DFT results

| Formula | Symmetry | Case | Method | Remark | Result |
|---|---|---|---|---|---|
| CdPdY | P-62m | - | r²SCAN | - | atomic volume 22 A^3/atom |
| PtLaAs | P-6m2 | - | N12 | - | atomic volume 22 A^3/atom |
| SnGe5Si8 | Cm | neutral Si monovacancy (site 4 of 8), supercell of 42 atoms | GGA-PBEsol | doubtful | total spin magnetic moment of the cell 0.333 Bohr magnetons; max. atomic spin moment ms 0.040 Bohr magnetons |
| SnCuPdCo | P3m1 | - | r²SCAN | - | average DOS within approximately ±0.2 eV of the Fermi level 0.627 states/eV per atom; ⟨vF⟩ 1.843 10⁵ m/s |